alpha-aluminum(III) oxide, Ir_Al defect, charge +1, spin 1/2, about C3 symmetry, nucleus: Al with 6 O at 1.81 to 2.07 Å, 2.72 Å from the atom with the most spin
functional: DD-PBE0 on HSE06 geometries
remark: the isotropic part lacks core polarization
isotropic ²⁷Al HFCC: 4.10 MHz
b(²⁷Al) = (A∥ − A_iso)/2: 1.07 MHz

wurtzite aluminium nitride, Sc_Al-Vac_N, charge -1, spin 1, about Cs symmetry, nucleus: Al with 3 N at 1.91 to 1.93 Å, 2.82 Å from the atom with the most spin
functional: PBEsol on HSE06 geometries
remark: the isotropic part lacks core polarization
isotropic ²⁷Al HFCC: 117 MHz
b(²⁷Al) = (A∥ − A_iso)/2: 8.27 MHz